Simulation summary

Crystal; System; Method; Remark; Result
bare NiAl(110); "surface Ni atom (bonded to 6 Al and 4 Ni, and to Sn of the adsorbate; 0.2 Å below the adsorbate-free surface's top heavy atom) beside reacted SnCl4 (split into Cl3Sn (on Al and Ni) and Cl (on Al and Ni)), coverage 1.08 per nm²"; RPBE ΔSCF on r2SCAN+rVV10 geometries; "its lab check passed, but had no case like this; other products may be lower"; "Ni 2p3/2 BE (vs. EF, one-point calibration to experiment) 853.04 eV; Ni 2p3/2 core-level shift with respect to the substrate line 0.17 eV"
bare NiSi(010), in the setting Pnma, whose b is the shortest axis; "surface Ni atom (bonded to H and 4 Si, and to Si of the adsorbate; 0.1 Å above the adsorbate-free surface's top heavy atom) beside reacted SiH4 (split into SiH3 (on Ni and Si) and H (on Si)), coverage 0.89 per nm²"; r2SCAN ΔSCF on r2SCAN+rVV10 geometries; "its lab check passed, but had no case like this; the thin slab distorts; the surface is metastable, as it has a lower form; its calibration, in a metal, may not carry over; other products may be lower"; Ni 2p3/2 BE (vs. EF, one-point calibration to experiment) 853.23 eV